First-principles data

We ran MACE-MPA-0 (machine-learned potential) on Te substituting for As (site 3 of 4) in Ga5As4Sb (space group Cm) (1 in 12) and found that its substitution energy is 0.20 eV.
We ran PET-OMat-S (machine-learned potential) on HfRh3 (space group Pm-3m) and found that its formation energy is -0.75 eV/atom.
We ran GGA-PBEsol on Si3C (space group Imm2) and found that its bulk modulus is 132 GPa.
When magnesium tin nitride(11-20) surface (space group #160) (film 5.1 angstroms in thickness) is calculated with r²SCAN, the ionization energy is 5.04 eV.
We ran PBEsol+D3(BJ) on Cd2HgTe4Zn (space group #5) and found that its calculated band gap is 0.67 eV.
When the (11-20) surface of La2SSe2 (space group P-6m2) (7.0 Å film) is calculated with r²SCAN, the electron affinity is 2.54 eV.
When SrPdPtAs2 (space group P4/nmm) is calculated with PET-OMat-S (machine-learned potential), the formation energy is -0.80 eV/atom.
We ran rSCAN on a niobium-on-hafnium substitution (site 1 of 2) in ordered Hf0.75Zr0.25O2 (space group #38) (1/6 substitution) and found that its net spin moment of the cell is 1 μB and its largest spin moment on one atom is 0.765 μB.
In experiments on ZrO2 (phase not stated), the electron affinity is 2.5 eV. We ran HSE06@PBE on the (100) surface of ZrO2 (space group P42/nmc) (3.6 Å film) and found that its electron affinity is 1.99 eV.
We ran GGA-PBEsol on an ultrathin sheet of ordered InSe0.75S0.25 (remark: doubtful) and found that its ionization energy is 6.00 eV.
When ordered Ge0.7Sn0.2Si0.1 (space group #44) is calculated with GGA-PBEsol, the density is 5.189 g/cm³, the mean distance to the nearest neighbour is 2.487 Å, the lattice constant a is 4.116 Å, the lattice constant b is 20.60 Å, the lattice constant c is 5.842 Å and the mean distance from Si to its 4 nearest neighbours is 2.517 Å.
When Br substituting for Cl in HCdOCl (space group P63mc) (1 in 8) is calculated with HSE06@PBE, the calculated widest gap near the Fermi level is 3.496 eV and the calculated gap between filled and empty levels is 3.496 eV.
When a (100) film of Pt2GeSi (about 7 Å thick ({110} on the underlying tetragonal axes), with Zr for the outermost Ge) is calculated with LDA, the density of states within about 0.2 eV of the Fermi level is 0.416 states/eV per atom.
We ran MACE-MPA-0 (machine-learned potential) on CsGaS2-mC16(001) surface (film 8.3 angstroms in thickness) and found that its surface energy is 0.37 J/m2.
When Ag5In3(11-20) surface (space group #164) (film 6.2 angstroms in thickness) is calculated with GGA-PBE (remark: doubtful), the density of states within about 0.2 eV of the Fermi level is 0.360 states/eV per atom.
As measured, Se (amorphous) has a Young's modulus of 10 GPa and a Poisson's ratio of 0.343 (ultrasonic). As measured, Se (trigonal, P3121) has a shear modulus of 9.2 GPa (isotropic value for single-crystal data). We ran MACE-MPA-0 (machine-learned potential) on simple cubic elemental selenium and found that its shear modulus (Hill average) is 14.36 GPa, its Young's modulus (Hill average) is 40.26 GPa, its elastic constant C11 is 96.56 GPa, its elastic constant C12 is 53.73 GPa, its elastic constant C44 is 10.94 GPa and its Poisson's ratio (Hill average) is 0.401.